Formula	Symmetry	Theory	Formation energy from the elements [eV per atom]	experimental value
MoZnGa2	I4/mmm	r²SCAN	-0.16	-
TaO2I	Imm2	r2SCAN+rVV10	-2.33	-
Li5ZnAlSn	R3m	r²SCAN	-0.29	-
ZnC₂ (zinc acetylide)	No. 164	DFT-LDA	0.04	-
Cu₃SbS₄	No. 215	HSE	-0.10	Cu3SbS4 (I-42m): formation enthalpy = -200 kJ/mol (298 K, EMF)
Fe2Pd5In	P4/mmm	r²SCAN	-0.31	-
ReW₂Rb₅O₁₂	No. 11	r²SCAN	-2.24	-
NH₄Na₂I₃	No. 8	r2SCAN+rVV10	-0.86	-
Ca2SnS3	P-3m1	HSE	-1.64	-
GaIn₂AsSe₃	No. 156	HSE06+D3	-0.57	-
CrP₄ (chromium tetraphosphide)	No. 15	r²SCAN	-0.32	-
ilmenite-type TlSbO₃	No. 148	r2SCAN+rVV10	-1.43	-
BaGeN₂	No. 122	r²SCAN	-0.63	-
AlSi₃C₃N	No. 20	r2SCAN+D4	-0.59	-
Al₅Mo₂Li	No. 123	r²SCAN	-0.28	-
In3AsTe3	Amm2	HSE	-0.40	-